MACE-MPA-0 (machine-learned potential) run on hexagonal CaSn2Bi2 (P6_3/mmc) (remark: doubtful: the cell is unstable against strain in DFT) finished: elastic constant C11 = 33.26 GPa, elastic constant C12 = 21.07 GPa, elastic constant C13 = 26.14 GPa, elastic constant C33 = 44.42 GPa, elastic constant C44 = -1.21 GPa